Calculated properties

[transition-state theory on HSE06-D3(BJ)//r2SCAN+rVV10] amorphous HfO2 with 6.7 OH per nm², reaction O-H* + InMe3 → O-InMe2* + CH4 (InMe3 = trimethylindium), 1.19 nm² cell, gas at 10 Pa (remark: r2SCAN+rVV10 missed its lab check on sticking probabilities; one patch of a glass that a learned potential made): base-10 logarithm of the per-site net rate in s⁻¹ at 150 °C, assuming no competing reactions = 4.3, base-10 logarithm of the per-site net rate in s⁻¹ at 250 °C, assuming no competing reactions = 4.3, base-10 logarithm of the per-site net rate in s⁻¹ at 350 °C, assuming no competing reactions = 4.2, base-10 logarithm of the per-site net rate in s⁻¹ at 450 °C, assuming no competing reactions = 4.0
[PBEsol on r2SCAN geometries] Ru (P63/mmc), slip by 1/3[-12-10] on (10-10), under 3% tensile strain along the plane's normal, counting the work against that constant stress (remark: not checked against measurements): unstable stacking energy, atoms relaxed laterally as well as along the fault normal = 918 mJ/m²
[r2SCAN + Landauer transport] Σ17 (410)/[001] symmetrical tilt grain boundary in fcc gold (remark: this method missed its lab check): specific resistance (resistance × area) = 0.196 fΩ m², average probability of electron reflection = 14.8 %, conductance per area from the Landauer formula = 0.7531 ×10¹⁵ S/m²
[r2SCAN] In at the Σ3 (112)[1-10] symmetric tilt grain boundary in bcc Mo, substituting on the most open Mo site, one solute atom per 0.73 nm² (remark: this method missed its lab check): segregation energy ΔE_seg from a bulk Mo substitutional site (negative if bound) = -0.23 eV
[harmonic transition-state theory on optB88-vdW//rev-vdW-DF2] the reaction Al(CH3)2Cl2* → Al(CH3)2Cl* + Cl* on Al-terminated RuAl(100) (remark: the same calculation in rev-vdW-DF2 missed its lab check on barriers): log10 of the forward rate constant in s⁻¹ at 200 °C = 13.0, log10 of the forward rate constant in s⁻¹ at 300 °C = 13.1, log10 of the forward rate constant in s⁻¹ at 400 °C = 13.1, log10 of the backward rate constant in site⁻¹ s⁻¹ at 300 °C and unit coverages = 10.1
[RPBE//r2SCAN+rVV10] a-SiO2 (4.1 OH/nm²), etch step (*O)3SiF + MeOH(g) → (*O)2SiF(OCH3) + *OH (MeOH breaking the Si-O back bond), at the Si that starts bonded to F at 1.58, O at 1.60, O at 1.61 and O at 1.63 Å, whose 1.63 Å bond breaks, 1.45 nm² cell (remark: r2SCAN+rVV10 missed its lab check on barriers; one patch of a glass that a learned potential made; one site of one small amorphous model; the reference surface relaxed to a lower form; the surface is metastable, as it has a lower form): activation barrier relative to the adsorbed reactants = 1.43 eV, TS energy relative to isolated reactants = 1.35 eV, reverse barrier = 2.16 eV
[transition-state theory on r2SCAN+rVV10] a-Ta2O5 (4.7 OH/nm²), reaction O-H* + HfCl4 → O-HfCl3* + HCl at a full inhibitor layer of aniline (bound by aniline + OH* → C6H6N* + H2O; 3.9 per nm²), less one molecule per cell,, 1.27 nm² cell, gas at 10 Pa (remark: not checked against measurements; one patch of a glass that a learned potential made; the slab has a lower form; with estimated vibrations): Arrhenius activation energy E_a with the adsorbed state as initial state, T = 250 °C = 0.86 eV, log10 A (s⁻¹), reaction from the adsorbed state, 250 °C = 13.1, decadic logarithm of the rate coefficient in s⁻¹ for reaction out of the adsorbed state at 250 °C = 4.8, log10 of the backward rate constant (s⁻¹) at 250 °C = 8.6, log10 of the reaction probability at 250 °C = -2.0
[PBEsol on HSE06 geometries] α-Al2O3 (R-3c), vacancy of Al next to interstitial H, charge -1, spin 1/2, about C1 symmetry, nucleus: Al with 6 O at 1.84 to 1.99 Å, 1.87 Å from the atom with the most spin (remark: the isotropic part lacks core polarization): ²⁷Al isotropic hyperfine coupling constant = -15.0 MHz, ²⁷Al anisotropic hyperfine constant b (A∥ = a + 2b) = 0.89 MHz
[ωB97M-V//ωB97X-D3(BJ)] unimolecular decomposition of the free SiClBr2 cation to Cl + SiBr2⁺ (remark: not checked against measurements): ΔE of dissociation at 0 K = 4.43 eV
[r2SCAN] beta-Si3N4 (No. 176), S replacing N, on the N site with 3 Si neighbours at a mean 1.74 Å, net spin 1 μB at charge -2 and 0 μB at charge -3, in a metastable form at charge -2 (remark: it has rearranged away from the named sites; one charge is never the lowest (negative U); this method missed its lab check): (−3/−2) level relative to the valence band maximum = 3.57 eV, (−3/−2) level's depth below the conduction band minimum = 1.42 eV
[HSE06] GaAs, In replacing Ga: only stable charge state q = 0.00 e
[HSE06] ZnGaInO4 (No. 10), vacancy on the O sublattice, with its cations ordered, on the O site with 3 In + 1 Zn neighbours at a mean 2.12 Å, net spin 1 μB at charge +1 and 0 μB at charge 0, in a metastable form at charge 0 (remark: one charge is never the lowest (negative U); such energies were too low in their lab check): vertical absorption energy for exciting an electron from the defect at charge 0 to the conduction band = 1.78 eV, vertical emission energy for radiative hole capture at charge state 0 = 1.24 eV